Computed values

formula	symmetry	system	method	remark	result
trigonal Ta3CrAl2C2	P3m1, #156	-	vdW-DF2	-	DOS within ~0.2 eV of EF 0.393 states/eV per atom
cubic Rn	Fm-3m, #225	-	r²SCAN+D3(BJ)	doubtful	hole effective mass (harmonic mean over directions) 1.166 m_e
monoclinic YScO4	Cm, #8	+1% biaxial strain parallel to (001), zero out-of-plane strain	AM05	-	calculated Eg^dir 3.469 eV
tetragonal Ti2CuAl2	I4mm, #107	ε_biax = +2% in the (001) plane	WC	-	DOS within ~0.2 eV of EF 0.674 states/eV per atom